Relaxed structures from a DFT study of these cases, among others:
- a bilayer of MoSiGeN4 (N-Si-N-Mo-N-Ge-N from the bottom) in AbBcBbA BcCaCcB stacking; sites lettered from the bottom, anions in capitals
- a bilayer of MoSiGeN4 (N-Si-N-Mo-N-Ge-N from the bottom) in AbBcBbA CaAbAaC stacking; sites lettered from the bottom, anions in capitals
- a bilayer of MoSiGeN4 (N-Si-N-Mo-N-Ge-N from the bottom) midway between AbBcBbA BcCaCcB and AbBcBbA CaAbAaC stacking; sites lettered from the bottom, anions in capitals
- a bilayer of MoSiGeN4 (N-Si-N-Mo-N-Ge-N from the bottom) in AbBcBbA AbBcBbA stacking; sites lettered from the bottom, anions in capitals
- a bilayer of MoSiGeN4 (N-Si-N-Mo-N-Ge-N from the bottom) sliding from AbBcBbA BcCaCcB to AbBcBbA CaAbAaC stacking; sites lettered from the bottom, anions in capitals
- a bilayer of MoSiGeN4 (N-Si-N-Mo-N-Ge-N from the bottom) with its upper layer shifted 1/6 of the cell's long diagonal from AbBcBbA AbBcBbA stacking; sites lettered from the bottom, anions in capitals
- a bilayer of MoSiGeN4 (N-Si-N-Mo-N-Ge-N from the bottom) with its upper layer shifted 5/12 of the cell's long diagonal from AbBcBbA AbBcBbA stacking; sites lettered from the bottom, anions in capitals
- a bilayer of MoSiGeN4 (N-Si-N-Mo-N-Ge-N from the bottom) with its upper layer shifted 7/12 of the cell's long diagonal from AbBcBbA AbBcBbA stacking; sites lettered from the bottom, anions in capitals

They can include metastable forms, forms that only their symmetry keeps from distorting, and reference structures, such as a clean host or a free molecule. Many lattices were held, and may come from another functional.

A free-standing sheet (2 Ge, 2 Mo, 8 N and 2 Si atoms), relaxed in r2SCAN+rVV10:
14
Lattice="2.548 -1.4711 0 2.548 1.4711 0 0 0 32" pbc="T T F"
N 0 0 7.116
Si 1.699 0 7.591
N 1.699 0 9.329
Mo 3.397 0 10.561
N 1.699 0 11.788
Ge 1.699 0 13.639
N 0 0 14.267
N 0 0 17.733
Si 1.699 0 18.208
N 1.699 0 19.945
Mo 3.397 0 21.177
N 1.699 0 22.405
Ge 1.699 0 24.256
N 0 0 24.884

A free-standing sheet (2 Ge, 2 Mo, 8 N and 2 Si atoms), relaxed in r2SCAN+rVV10 with the layers' lateral shift held:
14
Lattice="2.548 -1.4711 0 2.548 1.4711 0 0 0 32" pbc="T T F"
N 0.012 0 7.247
Si 1.711 0 7.723
N 1.706 0 9.46
Mo 3.402 0 10.692
N 1.701 0 11.92
Ge 1.68 0 13.771
N 5.076 0 14.397
N 0.864 0 17.603
Si 2.561 0 18.076
N 2.549 0 19.814
Mo 4.245 0 21.045
N 2.545 0 22.273
Ge 2.536 0 24.124
N 0.837 0 24.753

A free-standing sheet (2 Ge, 2 Mo, 8 N and 2 Si atoms), relaxed in r2SCAN+rVV10:
14
Lattice="2.548 -1.4711 0 2.548 1.4711 0 0 0 32" pbc="T T F"
N 0 0 7.381
Si 1.699 0 7.857
N 1.699 0 9.594
Mo 3.397 0 10.826
N 1.699 0 12.054
Ge 1.699 0 13.905
N 0 0 14.53
N 1.699 0 17.469
Si 3.397 0 17.943
N 3.397 0 19.68
Mo 0 0 20.912
N 3.397 0 22.139
Ge 3.397 0 23.991
N 1.699 0 24.619

A free-standing sheet (2 Ge, 2 Mo, 8 N and 2 Si atoms), relaxed in r2SCAN+rVV10 with the layers' lateral shift held:
14
Lattice="2.548 -1.4711 0 2.548 1.4711 0 0 0 32" pbc="T T F"
N 5.092 0 7.37
Si 1.694 0 7.845
N 1.696 0 9.582
Mo 3.395 0 10.814
N 1.698 0 12.042
Ge 1.706 0 13.892
N 0.007 0 14.517
N 2.118 0 17.482
Si 3.818 0 17.955
N 3.821 0 19.692
Mo 0.425 0 20.923
N 3.823 0 22.151
Ge 3.826 0 24.002
N 2.127 0 24.63

A free-standing sheet (2 Ge, 2 Mo, 8 N and 2 Si atoms), relaxed in r2SCAN+rVV10 with the layers' lateral shift held:
14
Lattice="2.548 -1.4711 0 2.548 1.4711 0 0 0 32" pbc="T T F"
N 0 0 7.34
Si 1.699 0 7.816
N 1.699 0 9.553
Mo 3.397 0 10.785
N 1.698 0 12.013
Ge 1.699 0 13.864
N 0 0 14.49
N 2.549 0 17.51
Si 4.248 0 17.983
N 4.246 0 19.72
Mo 0.849 0 20.952
N 4.246 0 22.18
Ge 4.246 0 24.032
N 2.547 0 24.66

A free-standing sheet (2 Ge, 2 Mo, 8 N and 2 Si atoms), relaxed in r2SCAN+rVV10 with the layers' lateral shift held:
14
Lattice="2.548 -1.4711 0 2.548 1.4711 0 0 0 32" pbc="T T F"
N 0.005 0 7.377
Si 1.704 0 7.852
N 1.701 0 9.589
Mo 3.399 0 10.821
N 1.699 0 12.049
Ge 1.692 0 13.899
N 5.088 0 14.525
N 2.98 0 17.475
Si 4.678 0 17.948
N 4.672 0 19.685
Mo 1.273 0 20.916
N 4.669 0 22.144
Ge 4.666 0 23.995
N 2.967 0 24.623

A free-standing sheet (2 Ge, 2 Mo, 8 N and 2 Si atoms), relaxed in r2SCAN+rVV10:
14
Lattice="2.548 -1.4711 0 2.548 1.4711 0 0 0 32" pbc="T T F"
N 0 0 7.393
Si 1.699 0 7.868
N 1.699 0 9.606
Mo 3.397 0 10.838
N 1.699 0 12.066
Ge 1.699 0 13.916
N 0 0 14.542
N 3.397 0 17.458
Si 0 0 17.93
N 0 0 19.668
Mo 1.699 0 20.9
N 0 0 22.127
Ge 0 0 23.979
N 3.397 0 24.607

A free-standing sheet (2 Ge, 2 Mo, 8 N and 2 Si atoms), relaxed in r2SCAN+rVV10 with the layers' lateral shift held:
14
Lattice="2.548 -1.4711 0 2.548 1.4711 0 0 0 32" pbc="T T F"
N 5.085 0 7.249
Si 1.688 0 7.724
N 1.693 0 9.462
Mo 3.393 0 10.694
N 1.697 0 11.921
Ge 1.715 0 13.772
N 0.018 0 14.399
N 4.232 0 17.601
Si 0.836 0 18.075
N 0.849 0 19.812
Mo 2.55 0 21.044
N 0.853 0 22.272
Ge 0.861 0 24.123
N 4.258 0 24.751

A free-standing sheet (2 Ge, 2 Mo, 8 N and 2 Si atoms), relaxed in rev-vdW-DF2:
14
Lattice="2.5592 -1.4775 0 2.5592 1.4775 0 0 0 32" pbc="T T F"
N 0 0 7.076
Si 1.706 0 7.557
N 1.706 0 9.305
Mo 3.412 0 10.536
N 1.706 0 11.763
Ge 1.706 0 13.627
N 0 0 14.271
N 0 0 17.73
Si 1.706 0 18.211
N 1.706 0 19.959
Mo 3.412 0 21.19
N 1.706 0 22.416
Ge 1.706 0 24.281
N 0 0 24.924

A free-standing sheet (2 Ge, 2 Mo, 8 N and 2 Si atoms), relaxed in rev-vdW-DF2 with the layers' lateral shift held:
14
Lattice="2.5592 -1.4775 0 2.5592 1.4775 0 0 0 32" pbc="T T F"
N 0.011 0 7.194
Si 1.717 0 7.675
N 1.712 0 9.423
Mo 3.417 0 10.654
N 1.708 0 11.88
Ge 1.689 0 13.745
N 5.101 0 14.388
N 0.866 0 17.612
Si 2.57 0 18.093
N 2.56 0 19.841
Mo 4.264 0 21.072
N 2.556 0 22.299
Ge 2.548 0 24.164
N 0.842 0 24.806

A free-standing sheet (2 Ge, 2 Mo, 8 N and 2 Si atoms), relaxed in rev-vdW-DF2:
14
Lattice="2.5592 -1.4775 0 2.5592 1.4775 0 0 0 32" pbc="T T F"
N 0 0 7.327
Si 1.706 0 7.808
N 1.706 0 9.556
Mo 3.412 0 10.787
N 1.706 0 12.014
Ge 1.706 0 13.878
N 0 0 14.52
N 1.706 0 17.479
Si 3.412 0 17.96
N 3.412 0 19.708
Mo 0 0 20.939
N 3.412 0 22.166
Ge 3.412 0 24.031
N 1.706 0 24.673

A free-standing sheet (2 Ge, 2 Mo, 8 N and 2 Si atoms), relaxed in rev-vdW-DF2 with the layers' lateral shift held:
14
Lattice="2.5592 -1.4775 0 2.5592 1.4775 0 0 0 32" pbc="T T F"
N 5.114 0 7.305
Si 1.702 0 7.787
N 1.704 0 9.535
Mo 3.41 0 10.766
N 1.705 0 11.992
Ge 1.713 0 13.857
N 0.007 0 14.499
N 2.128 0 17.501
Si 3.835 0 17.982
N 3.838 0 19.729
Mo 0.427 0 20.96
N 3.84 0 22.187
Ge 3.842 0 24.052
N 2.136 0 24.694

A free-standing sheet (2 Ge, 2 Mo, 8 N and 2 Si atoms), relaxed in rev-vdW-DF2 with the layers' lateral shift held:
14
Lattice="2.5592 -1.4775 0 2.5592 1.4775 0 0 0 32" pbc="T T F"
N 0 0 7.291
Si 1.706 0 7.772
N 1.706 0 9.521
Mo 3.412 0 10.751
N 1.706 0 11.978
Ge 1.707 0 13.843
N 0 0 14.485
N 2.561 0 17.516
Si 4.267 0 17.996
N 4.265 0 19.744
Mo 0.853 0 20.974
N 4.265 0 22.201
Ge 4.264 0 24.066
N 2.558 0 24.709

A free-standing sheet (2 Ge, 2 Mo, 8 N and 2 Si atoms), relaxed in rev-vdW-DF2 with the layers' lateral shift held:
14
Lattice="2.5592 -1.4775 0 2.5592 1.4775 0 0 0 32" pbc="T T F"
N 0.005 0 7.32
Si 1.711 0 7.801
N 1.709 0 9.549
Mo 3.414 0 10.78
N 1.707 0 12.007
Ge 1.699 0 13.871
N 5.111 0 14.513
N 2.993 0 17.488
Si 4.699 0 17.967
N 4.692 0 19.715
Mo 1.279 0 20.946
N 4.69 0 22.172
Ge 4.686 0 24.037
N 2.98 0 24.68

A free-standing sheet (2 Ge, 2 Mo, 8 N and 2 Si atoms), relaxed in rev-vdW-DF2:
14
Lattice="2.5592 -1.4775 0 2.5592 1.4775 0 0 0 32" pbc="T T F"
N 0 0 7.348
Si 1.706 0 7.829
N 1.706 0 9.577
Mo 3.412 0 10.808
N 1.706 0 12.035
Ge 1.706 0 13.899
N 0 0 14.541
N 3.412 0 17.46
Si 0 0 17.939
N 0 0 19.687
Mo 1.706 0 20.918
N 0 0 22.144
Ge 0 0 24.009
N 3.412 0 24.652

A free-standing sheet (2 Ge, 2 Mo, 8 N and 2 Si atoms), relaxed in rev-vdW-DF2 with the layers' lateral shift held:
14
Lattice="2.5592 -1.4775 0 2.5592 1.4775 0 0 0 32" pbc="T T F"
N 5.107 0 7.198
Si 1.695 0 7.679
N 1.7 0 9.427
Mo 3.408 0 10.658
N 1.704 0 11.885
Ge 1.723 0 13.749
N 0.018 0 14.392
N 4.251 0 17.608
Si 0.84 0 18.089
N 0.852 0 19.837
Mo 2.561 0 21.068
N 0.856 0 22.294
Ge 0.865 0 24.159
N 4.277 0 24.802

A free-standing sheet (2 Ge, 2 Mo, 8 N and 2 Si atoms), relaxed in optB86b-vdW:
14
Lattice="2.5577 -1.4767 0 2.5577 1.4767 0 0 0 32" pbc="T T F"
N 0 0 7.081
Si 1.705 0 7.565
N 1.705 0 9.314
Mo 3.41 0 10.545
N 1.705 0 11.772
Ge 1.705 0 13.635
N 0 0 14.281
N 0 0 17.72
Si 1.705 0 18.204
N 1.705 0 19.952
Mo 3.41 0 21.184
N 1.705 0 22.41
Ge 1.705 0 24.274
N 0 0 24.919

A free-standing sheet (2 Ge, 2 Mo, 8 N and 2 Si atoms), relaxed in optB86b-vdW with the layers' lateral shift held:
14
Lattice="2.5577 -1.4767 0 2.5577 1.4767 0 0 0 32" pbc="T T F"
N 0.011 0 7.198
Si 1.717 0 7.682
N 1.712 0 9.43
Mo 3.415 0 10.662
N 1.708 0 11.889
Ge 1.687 0 13.752
N 5.097 0 14.397
N 0.866 0 17.604
Si 2.57 0 18.088
N 2.559 0 19.836
Mo 4.262 0 21.067
N 2.555 0 22.294
Ge 2.546 0 24.158
N 0.841 0 24.802

A free-standing sheet (2 Ge, 2 Mo, 8 N and 2 Si atoms), relaxed in optB86b-vdW:
14
Lattice="2.5577 -1.4767 0 2.5577 1.4767 0 0 0 32" pbc="T T F"
N 0 0 7.329
Si 1.705 0 7.813
N 1.705 0 9.562
Mo 3.41 0 10.793
N 1.705 0 12.02
Ge 1.705 0 13.883
N 0 0 14.526
N 1.705 0 17.473
Si 3.41 0 17.957
N 3.41 0 19.705
Mo 0 0 20.936
N 3.41 0 22.163
Ge 3.41 0 24.027
N 1.705 0 24.671

A free-standing sheet (2 Ge, 2 Mo, 8 N and 2 Si atoms), relaxed in optB86b-vdW with the layers' lateral shift held:
14
Lattice="2.5577 -1.4767 0 2.5577 1.4767 0 0 0 32" pbc="T T F"
N 5.111 0 7.308
Si 1.701 0 7.792
N 1.703 0 9.54
Mo 3.408 0 10.771
N 1.704 0 11.998
Ge 1.712 0 13.862
N 0.007 0 14.505
N 2.127 0 17.494
Si 3.833 0 17.978
N 3.836 0 19.726
Mo 0.427 0 20.957
N 3.837 0 22.184
Ge 3.84 0 24.048
N 2.135 0 24.692

A free-standing sheet (2 Ge, 2 Mo, 8 N and 2 Si atoms), relaxed in optB86b-vdW with the layers' lateral shift held:
14
Lattice="2.5577 -1.4767 0 2.5577 1.4767 0 0 0 32" pbc="T T F"
N 0 0 7.294
Si 1.705 0 7.778
N 1.705 0 9.527
Mo 3.41 0 10.758
N 1.705 0 11.985
Ge 1.706 0 13.848
N 0 0 14.492
N 2.559 0 17.508
Si 4.265 0 17.991
N 4.263 0 19.74
Mo 0.852 0 20.971
N 4.262 0 22.198
Ge 4.262 0 24.061
N 2.557 0 24.706

A free-standing sheet (2 Ge, 2 Mo, 8 N and 2 Si atoms), relaxed in optB86b-vdW with the layers' lateral shift held:
14
Lattice="2.5577 -1.4767 0 2.5577 1.4767 0 0 0 32" pbc="T T F"
N 0.005 0 7.323
Si 1.71 0 7.807
N 1.708 0 9.555
Mo 3.412 0 10.786
N 1.706 0 12.013
Ge 1.698 0 13.876
N 5.107 0 14.521
N 2.991 0 17.48
Si 4.696 0 17.963
N 4.689 0 19.711
Mo 1.278 0 20.942
N 4.687 0 22.169
Ge 4.683 0 24.033
N 2.978 0 24.677

A free-standing sheet (2 Ge, 2 Mo, 8 N and 2 Si atoms), relaxed in optB86b-vdW:
14
Lattice="2.5577 -1.4767 0 2.5577 1.4767 0 0 0 32" pbc="T T F"
N 0 0 7.35
Si 1.705 0 7.834
N 1.705 0 9.582
Mo 3.41 0 10.814
N 1.705 0 12.041
Ge 1.705 0 13.904
N 0 0 14.548
N 3.41 0 17.454
Si 0 0 17.935
N 0 0 19.684
Mo 1.705 0 20.915
N 0 0 22.142
Ge 0 0 24.005
N 3.41 0 24.65

A free-standing sheet (2 Ge, 2 Mo, 8 N and 2 Si atoms), relaxed in optB86b-vdW with the layers' lateral shift held:
14
Lattice="2.5577 -1.4767 0 2.5577 1.4767 0 0 0 32" pbc="T T F"
N 5.104 0 7.203
Si 1.694 0 7.687
N 1.699 0 9.435
Mo 3.406 0 10.667
N 1.703 0 11.894
Ge 1.723 0 13.757
N 0.019 0 14.402
N 4.248 0 17.599
Si 0.839 0 18.083
N 0.852 0 19.831
Mo 2.559 0 21.062
N 0.856 0 22.289
Ge 0.865 0 24.152
N 4.275 0 24.797

A free-standing sheet (2 Ge, 2 Mo, 8 N and 2 Si atoms), relaxed in LDA:
14
Lattice="2.5351 -1.4637 0 2.5351 1.4637 0 0 0 32" pbc="T T F"
N 0 0 7.101
Si 1.69 0 7.576
N 1.69 0 9.311
Mo 3.38 0 10.527
N 1.69 0 11.74
Ge 1.69 0 13.585
N 0 0 14.211
N 0 0 17.789
Si 1.69 0 18.264
N 1.69 0 19.999
Mo 3.38 0 21.215
N 1.69 0 22.427
Ge 1.69 0 24.273
N 0 0 24.899

A free-standing sheet (2 Ge, 2 Mo, 8 N and 2 Si atoms), relaxed in LDA with the layers' lateral shift held:
14
Lattice="2.5351 -1.4637 0 2.5351 1.4637 0 0 0 32" pbc="T T F"
N 0.008 0 7.247
Si 1.698 0 7.721
N 1.694 0 9.457
Mo 3.383 0 10.672
N 1.692 0 11.885
Ge 1.678 0 13.73
N 5.058 0 14.356
N 0.854 0 17.644
Si 2.543 0 18.118
N 2.536 0 19.854
Mo 4.224 0 21.069
N 2.533 0 22.282
Ge 2.527 0 24.128
N 0.837 0 24.753

A free-standing sheet (2 Ge, 2 Mo, 8 N and 2 Si atoms), relaxed in LDA:
14
Lattice="2.5351 -1.4637 0 2.5351 1.4637 0 0 0 32" pbc="T T F"
N 0 0 7.418
Si 1.69 0 7.893
N 1.69 0 9.628
Mo 3.38 0 10.844
N 1.69 0 12.057
Ge 1.69 0 13.902
N 0 0 14.526
N 1.69 0 17.473
Si 3.38 0 17.947
N 3.38 0 19.682
Mo 0 0 20.898
N 3.38 0 22.111
Ge 3.38 0 23.956
N 1.69 0 24.582

A free-standing sheet (2 Ge, 2 Mo, 8 N and 2 Si atoms), relaxed in LDA with the layers' lateral shift held:
14
Lattice="2.5351 -1.4637 0 2.5351 1.4637 0 0 0 32" pbc="T T F"
N 5.067 0 7.387
Si 1.687 0 7.862
N 1.688 0 9.597
Mo 3.379 0 10.813
N 1.689 0 12.026
Ge 1.696 0 13.871
N 0.005 0 14.496
N 2.109 0 17.504
Si 3.8 0 17.977
N 3.802 0 19.713
Mo 0.423 0 20.928
N 3.803 0 22.141
Ge 3.806 0 23.987
N 2.116 0 24.613

A free-standing sheet (2 Ge, 2 Mo, 8 N and 2 Si atoms), relaxed in LDA with the layers' lateral shift held:
14
Lattice="2.5351 -1.4637 0 2.5351 1.4637 0 0 0 32" pbc="T T F"
N 0 0 7.375
Si 1.69 0 7.85
N 1.69 0 9.585
Mo 3.38 0 10.801
N 1.69 0 12.014
Ge 1.69 0 13.859
N 0 0 14.484
N 2.537 0 17.516
Si 4.227 0 17.99
N 4.225 0 19.725
Mo 0.845 0 20.941
N 4.225 0 22.153
Ge 4.224 0 23.999
N 2.534 0 24.625

A free-standing sheet (2 Ge, 2 Mo, 8 N and 2 Si atoms), relaxed in LDA with the layers' lateral shift held:
14
Lattice="2.5351 -1.4637 0 2.5351 1.4637 0 0 0 32" pbc="T T F"
N 0.005 0 7.413
Si 1.695 0 7.888
N 1.692 0 9.623
Mo 3.382 0 10.839
N 1.691 0 12.052
Ge 1.684 0 13.897
N 5.063 0 14.522
N 2.964 0 17.479
Si 4.654 0 17.951
N 4.648 0 19.687
Mo 1.267 0 20.903
N 4.646 0 22.115
Ge 4.642 0 23.961
N 2.952 0 24.586

A free-standing sheet (2 Ge, 2 Mo, 8 N and 2 Si atoms), relaxed in LDA:
14
Lattice="2.5351 -1.4637 0 2.5351 1.4637 0 0 0 32" pbc="T T F"
N 0 0 7.448
Si 1.69 0 7.923
N 1.69 0 9.658
Mo 3.38 0 10.874
N 1.69 0 12.087
Ge 1.69 0 13.932
N 0 0 14.557
N 3.38 0 17.445
Si 0 0 17.916
N 0 0 19.652
Mo 1.69 0 20.867
N 0 0 22.08
Ge 0 0 23.926
N 3.38 0 24.551

A free-standing sheet (2 Ge, 2 Mo, 8 N and 2 Si atoms), relaxed in LDA with the layers' lateral shift held:
14
Lattice="2.5351 -1.4637 0 2.5351 1.4637 0 0 0 32" pbc="T T F"
N 5.062 0 7.252
Si 1.682 0 7.726
N 1.686 0 9.462
Mo 3.377 0 10.678
N 1.689 0 11.89
Ge 1.702 0 13.736
N 0.013 0 14.362
N 4.215 0 17.639
Si 0.836 0 18.113
N 0.844 0 19.848
Mo 2.536 0 21.064
N 0.847 0 22.277
Ge 0.854 0 24.122
N 4.234 0 24.748

A free-standing sheet (2 Ge, 2 Mo, 8 N and 2 Si atoms), relaxed in r2SCAN+rVV10 with the layers' lateral shift held:
14
Lattice="2.548 -1.4711 0 2.548 1.4711 0 0 0 32" pbc="T T F"
N 2.548 1.46 7.322
Si 1.698 -0.011 7.798
N 1.698 -0.006 9.535
Mo 3.397 -0.004 10.767
N 1.698 -0.002 11.994
Ge 1.7 0.017 13.845
N 2.549 -1.453 14.471
N 2.549 0.353 17.529
Si 4.248 0.355 18.002
N 4.246 0.367 19.739
Mo 0.849 0.369 20.971
N 4.246 0.371 22.198
Ge 4.246 0.379 24.049
N 2.547 0.38 24.678
